aqueous-phase Ti–O bond scission by HF + H3O⁺ in the TiO2 model cluster Ti(OH)3-OTi(OH)3, extra explicit H2O: 3, etchant: 1 mol/L, preassociated, pathway: metal binds incoming ligand first; ωB97M-V/SMD//B3LYP-D4 (remark: this method missed its lab check; no saddle was found, so a constrained structure stands in for it; includes the metal's uptake of water; the metal may hold too few waters; forms with a further bridge, which can be much lower, were left out); G_rel(TS2) at 25 °C (Ti–O bond rupture, isolated reactants = 0) -33.7 kJ mol⁻¹
aqueous SiH2(OH)-SnH3 + HF2⁻ reaction (Si–Sn cleavage, SiGeSn cluster model), extra explicit waters: 3, etchant: 1 M, mechanism: associative; ωB97M-V/SMD//B3LYP-D4 (remark: this method missed its lab check; in ωB97M-V/SMD it lies below a neighboring minimum, so is no barrier from that side); G_rel(TS2) at 25 °C (Si–Sn bond rupture, isolated reactants = 0) 24.3 kJ mol⁻¹; G_rel of the 4th TS (H transfer, 25 °C, zero at separated reactants) -12.1 kJ mol⁻¹
Sn–O bond cleavage in Sn(OH)F2-OSn(OH)3 (a cluster model of SnO2) by H3PO4 in aqueous solution, explicit solvation by 3 further H2O, 1 mol dm⁻³ etchant, mechanism in which the metal first coordinates the new ligand; LC-ωPBE-D3(BJ)/SMD//B3LYP-D4 (remark: this method missed its lab check; no saddle was found, so a constrained structure stands in for it; includes the metal's uptake of water; the metal may hold too few waters; forms with a further bridge, which can be much lower, were left out); G_rel(TS2) at 25 °C (Sn–O bond rupture, isolated reactants = 0) -105.3 kJ mol⁻¹
the aqueous cleavage of the Ge-O bond of Ge(OH)3-OSiH3 (a cluster model of SiGe's oxide) by OH⁻, 4 further explicit waters, etchant at 1 mol/L, associative path; r²SCAN-D4/SMD//B3LYP-D4 (remark: this method missed its lab check; in ωB97M-V/SMD it lies below a neighboring minimum, so is no barrier from that side); Gibbs free energy of the second transition state (H transfer) relative to the separated reactants at 25 °C -3.6 kJ mol⁻¹
cleavage of the Si–N bond of the silicon nitride cluster model Si(OH)3-NHSi(OH)3 by H3PO4 in aqueous solution, extra explicit waters: 3, etchant: 1 M, mechanism: associative; LC-ωPBE-D3(BJ)/SMD//B3LYP-D4 (remark: this method missed its lab check; in ωB97M-V/SMD it lies below a neighboring minimum, so is no barrier from that side); Gibbs free energy of the second transition state (H transfer) relative to the separated reactants at 25 °C 9.6 kJ mol⁻¹
the aqueous cleavage of the Si-N bond of SiF3-NHSiF3 (a cluster model of silicon nitride) by OH⁻, 3 further explicit waters, etchant at 1 mol/L, associative path; r²SCAN-D4/SMD//B3LYP-D4 (remark: this method missed its lab check; in ωB97M-V/SMD it lies below a neighboring minimum, so is no barrier from that side); G_rel(TS2) at 25 °C (Si–O bond making, isolated reactants = 0) -61.2 kJ mol⁻¹
the aqueous cleavage of the Ge-O bond of Ge(OH)3-OGe(OH)3 (a cluster model of GeO2) by HF2⁻, no further explicit waters, etchant at 1 mol/L, associative path; ωB97M-V/SMD//B3LYP-D4 (remark: this method missed its lab check; the vibrations don't confirm a saddle; with so few waters the separated reactants lie too high, so the etchant seems too reactive); Gibbs free energy of TS2 (Ge–O bond cleavage with H transfer) relative to the separated reactants at 25 °C 13.2 kJ mol⁻¹
aqueous-phase Si–N bond scission by H3PO4 + H3O⁺ in the SiCN model cluster Si(CH2SiH3)(OH)2-NHSiH3, associative route in 1 M pre-associated etchant with 3 extra explicit solvent waters; LC-ωPBE-D3(BJ)/SMD//B3LYP-D4 (remark: this method missed its lab check; in ωB97M-V/SMD it lies below a neighboring minimum, so is no barrier from that side); G_rel(TS2) at 25 °C (Si–N bond rupture, isolated reactants = 0) 9.4 kJ mol⁻¹
the aqueous cleavage of the Si-O bond of Si(OSi(OH)3)2(OH)-OSi(OH)3 (a cluster model of SiO2) by water (helped by H3PO4), 3 further explicit waters, etchant at 1 mol/L, associative path; r²SCAN-D4/SMD//B3LYP-D4 (remark: this method missed its lab check; in ωB97M-V/SMD it lies below a neighboring minimum, so is no barrier from that side); Gibbs free energy of the second transition state (H transfer) relative to the separated reactants at 25 °C 52.5 kJ mol⁻¹
Si-Si bond scission by HF2⁻(aq) at the SiH2-SiH2 unit of cyclo-SiH2(SiH2)5 (a molecular model of a-Si), extra explicit waters: 3, etchant: 1 M, mechanism: associative; LC-ωPBE-D3(BJ)/SMD//B3LYP-D4 (remark: this method missed its lab check; no saddle was found, so a constrained structure stands in for it); Gibbs free energy of TS2 (Si–Si bond cleavage) relative to the separated reactants at 25 °C 114.5 kJ mol⁻¹
F⁻ attack on a WO2(OH)-OWO2OH cluster representing WO3 with W–O bond rupture in aqueous medium, explicit solvation by 3 further H2O, 1 mol dm⁻³ etchant, mechanism in which the metal first coordinates the new ligand; ωB97M-V/SMD//B3LYP-D4 (remark: this method missed its lab check; no saddle was found, so a constrained structure stands in for it; includes the metal's uptake of water; the metal may hold too few waters; forms with a further bridge, which can be much lower, were left out); G_rel(TS2) at 25 °C (W–O bond rupture, isolated reactants = 0) -42.1 kJ mol⁻¹
Si-O bond cleavage in the Si(OH)3-OC2H5 cluster model of deposited SiO2 by HF in aqueous solution, extra explicit waters: 3, etchant: 1 M, mechanism: associative; DLPNO-CCSD(T)/CBS//B3LYP-D4 plus ωB97M-V/SMD solvation (remark: this method missed its lab check; in ωB97M-V/SMD it lies below a neighboring minimum, so is no barrier from that side); Gibbs free energy change from the isolated reactants to the second transition state (involving 2 H transfers) at 25 °C 55.6 kJ mol⁻¹
aqueous cleavage of the Si-Ge bond of SiH-Ge at a corner of a ten-atom cage cut from silicon and capped with H, as on a (111) face, with Si elsewhere (a cluster model of SiGe) by HF, extra explicit waters: 3, etchant: 1 M, mechanism: associative; r²SCAN-D4/SMD//B3LYP-D4 (remark: this method missed its lab check; no saddle was found, so a constrained structure stands in for it); G_rel(TS2) at 25 °C (Si–Ge bond rupture, isolated reactants = 0) 113.4 kJ mol⁻¹
wet-etch step in which acid hydrolysis with H3O⁺(aq) breaks the B-O bond of B(OH)2-OSi(OH)3 (model cluster for borosilicate glass), extra explicit waters: 4, etchant: 1 M, mechanism: associative; r²SCAN-D4/SMD//B3LYP-D4 (remark: this method missed its lab check; in ωB97M-V/SMD it lies below a neighboring minimum, so is no barrier from that side; probably too high, as the hydronium must stay beside the bond); Gibbs free energy of the second transition state (H transfer) relative to the separated reactants at 25 °C 52.2 kJ mol⁻¹
hydrolytic Si–N scission by the acid H3O⁺(aq) in a SiF3-NHSi(NH2)3 cluster representing silicon nitride, extra explicit waters: 3, etchant: 1 M, mechanism: associative; LC-ωPBE-D3(BJ)/SMD//B3LYP-D4 (remark: this method missed its lab check; in ωB97M-V/SMD it lies below a neighboring minimum, so is no barrier from that side); Gibbs free energy of the second transition state (H transfer) relative to the separated reactants at 25 °C -31.3 kJ mol⁻¹
aqueous SiH2(GeH3)-GeH3 + NH2O⁻ reaction (Si–Ge cleavage, SiGe cluster model), extra explicit waters: 3, etchant: 1 M, mechanism: associative; LC-ωPBE-D3(BJ)/SMD//B3LYP-D4 (remark: this method missed its lab check; no saddle was found, so a constrained structure stands in for it; in ωB97M-V/SMD it lies below a neighboring minimum, so is no barrier from that side); G_rel(TS2) at 25 °C (Si–Ge bond rupture, isolated reactants = 0) 31.3 kJ mol⁻¹
Si-Si bond cleavage in SiH(SiH3)2-SiH3 (a cluster model of silicon) by OH⁻ in aqueous solution, extra explicit waters: 3, etchant: 1 M, mechanism: associative; r²SCAN-D4/SMD//B3LYP-D4 (remark: this method missed its lab check); Gibbs free energy of TS2 (Si–Si bond cleavage) relative to the separated reactants at 25 °C 58.8 kJ mol⁻¹
aqueous cleavage of the Si-O bond of Si(C(CH3)3)(OH)2-OSiH3 (a cluster model of a low-k film or a silane's monolayer) by water (helped by H3PO4), extra explicit waters: 3, etchant: 1 M, mechanism: associative; r²SCAN-D4/SMD//B3LYP-D4 (remark: this method missed its lab check; in ωB97M-V/SMD it lies below a neighboring minimum, so is no barrier from that side; a structure keeps a stray imaginary mode); Gibbs free energy of TS2 (Si–O bond cleavage with H transfer) relative to the separated reactants at 25 °C 106.0 kJ mol⁻¹
aqueous cleavage of the Si-O bond of Si-OH at a corner of the cube Si8O12, whose other corners bear H (a cluster model of SiO2) by H3PO4, extra explicit waters: 3, etchant: 1 M, mechanism: associative; LC-ωPBE-D3(BJ)/SMD//B3LYP-D4 (remark: this method missed its lab check; a structure keeps a stray imaginary mode; the vibrations don't confirm a saddle); Gibbs free energy change from the isolated reactants to the second transition state (involving 3 H transfers) at 25 °C 72.6 kJ mol⁻¹
aqueous-phase Si–O bond scission by H3PO4 + H3O⁺ in the SiO2 model cluster Si(OSiH3)3-OH, associative route in 1 M pre-associated etchant with 3 extra explicit solvent waters; ωB97M-V/SMD//B3LYP-D4 (remark: this method missed its lab check; in ωB97M-V/SMD it lies below a neighboring minimum, so is no barrier from that side); G_rel(TS2) at 25 °C (Si–O bond rupture, isolated reactants = 0) 59.3 kJ mol⁻¹
Si–P bond cleavage of the Si(OH)3–PH2 cluster (P-doped Si model) by OH⁻ in water, extra explicit waters: 3, etchant: 1 M, mechanism: associative; ωB97M-V/SMD//B3LYP-D4 (remark: this method missed its lab check; in ωB97M-V/SMD it lies below a neighboring minimum, so is no barrier from that side); G_rel(TS2) at 25 °C (Si–P bond rupture, isolated reactants = 0) 5.2 kJ mol⁻¹
the aqueous cleavage of the Si-N bond of Si(NH2)2(OH)-NH2 (a cluster model of silicon nitride) by HF with H3PO4, 3 further explicit waters, etchant at 1 mol/L, its parts already together, associative path; ωB97M-V/SMD//B3LYP-D4 (remark: this method missed its lab check; in ωB97M-V/SMD it lies below a neighboring minimum, so is no barrier from that side); Gibbs free energy change from the isolated reactants to the second transition state (involving 2 H transfers) at 25 °C -35.0 kJ mol⁻¹; ΔG(TS3, H transfer) vs. separated reactants at 25 °C -75.2 kJ mol⁻¹; ΔG‡ of TS5 measured from the separated reactants (2 H transfers, 25 °C) -98.4 kJ mol⁻¹
the aqueous cleavage of the In-As bond of In(OH)2(H2O)-AsH2 (a cluster model of InAs) by water, 4 further explicit waters, in pure water, hydrolysis; ωB97M-V/C-PCM//B3LYP-D4 (remark: this method missed its lab check; in ωB97M-V/SMD it lies below a neighboring minimum, so is no barrier from that side; includes the metal's uptake of water; the metal may hold too few waters); G_rel(TS2) at 25 °C (In–As bond rupture, isolated reactants = 0) 29.8 kJ mol⁻¹
aqueous cleavage of the Si-As bond of SiH2(OH)-AsH2 (a cluster model of arsenic-doped silicon) by HF2⁻ with NH4⁺, associative route in 1 M pre-associated etchant with 3 extra explicit solvent waters; ωB97M-V/SMD//B3LYP-D4 (remark: this method missed its lab check; in ωB97M-V/SMD it lies below a neighboring minimum, so is no barrier from that side); Gibbs free energy of TS2 (Si–As bond cleavage with H transfer) relative to the separated reactants at 25 °C 39.3 kJ mol⁻¹
the aqueous oxidation of the Si-Sb bond of SiH2(OH)-SbH2 (a cluster model of antimony-doped silicon) by H2O2 with F⁻, 3 further explicit waters, etchant at 1 mol/L, its parts already together, multistep oxidation; PBE0-D3(BJ)/SMD//B3LYP-D4 (remark: this method missed its lab check; the vibrations don't confirm a saddle); G_rel(TS2) at 25 °C (Si–Sb bond rupture, isolated reactants = 0) 61.2 kJ mol⁻¹
aqueous SiH2(GeH3)-GeH3 + HF2⁻ reaction (Si–Ge cleavage, SiGe cluster model), extra explicit waters: 4, etchant: 1 M, mechanism: associative; ωB97M-V/SMD//B3LYP-D4 (remark: this method missed its lab check; no saddle was found, so a constrained structure stands in for it; in ωB97M-V/SMD it lies below a neighboring minimum, so is no barrier from that side); G_rel(TS2) at 25 °C (Si–Ge bond rupture, isolated reactants = 0) 73.9 kJ mol⁻¹